Calculated properties

compound & space group & system & theory & result \\
\hline
Au2 Pt1 Zn1 & No. 99 & same cell size and shape as NiAu₂Zn & DFT (PBEsol) & density of states within about 0.2 eV of the Fermi level 0.252 states/eV per atom; Drude plasma energy (mean over directions) 7.188 eV; Drude plasma energy (in the basal plane) 6.778 eV; Drude plasma energy (along c) 7.946 eV; resistivity times mean free path, ρλ (mean over directions) 10.72 10⁻¹⁶ Ω m²; resistivity times mean free path, ρλ (in the basal plane) 11.56 10⁻¹⁶ Ω m² \\
ordered GaP₀.₇₅As₀.₂₅ & No. 156 & - & DFT (r2SCAN) & lowest optical phonon at the zone centre (negative if imaginary) 59.36 cm⁻¹; mean lattice thermal conductivity at 300 K 49.80 W/(m K); lattice thermal conductivity across the c axis at 300 K 54.12 W/(m K); lattice thermal conductivity along the c axis at 300 K 41.15 W/(m K); mean lattice thermal conductivity at 300 K with a single isotope of each element 51.83 W/(m K) \\